{"formula": "cubic Be2Au", "sg": "Fd-3m", "xc": "SCAN", "average volume per atom [Å^3/atom]": 10.8}
{"formula": "Au6Sn2BiSb3", "sg": "Amm2", "xc": "MACE-MPA-0 (machine-learned potential)", "transverse acoustic velocity vT in polycrystalline form [km s⁻¹]": 1.016, "Debye temperature ΘD from the average sound velocity [K]": 118.2}